Compound  Case  Theory  Remark  Al-F distance in the product between the atoms that were meant to bond [Å]
AlN(0001) with 3 OH + 1 H2O per four top-layer Al atoms, one on each  etch step *Al + *OH + HF(g) + NH3(g) → *Al-F + H2O(g) + NH3(g) (HF turning OH into H2O, with NH3 as the proton's relay), 1.00 nm² surface cell  r2SCAN+rVV10  other bonds change too; the polar slab has an unscreened field; the surface is metastable, as it has a lower form  3.33